Calculated properties

Calculations on VTcI6 in P21/m with r2SCAN+rVV10 yield a magnetic moment of 0.0 μB/atom.